Simulation summary

Within r2SCAN, MgZr$_{3}$P$_{4}$ (Pm-3m, no. 221) is found to have a D$_{calc}$ of 4.69 g/cm³, a ΔE vs. competing phases of 33 meV/atom, an atomisation energy per atom of 5.36 eV/atom and a DOS at E$_{F}$ of 0.29 per eV per atom.

Cs$_{2}$Co$_{2}$PtTe$_{6}$ (P2$_{1}$/c, no. 14) (temperature: 300) was studied in r2SCAN, where its c-axis lattice thermal conductivity at room temperature from the Boltzmann transport equation with r2SCAN equals 1.16 W/m-K.